In3Te4 (R-3m) | rVV10 | volume: 32 Å³ per atom
AgNb4Pd (Cmmm) | r2SCAN+SOC | volume: 17 Å³ per atom
Cd3Se2Te2Zn (Amm2) | PET-MAD-S 1.6 (machine-learned potential) | volume: 30 Å³ per atom
BaMg2N2 (P-3m1), at 12 GPa | PET-OMat-S+D3(BJ) (machine-learned potential) | volume: 14 Å³ per atom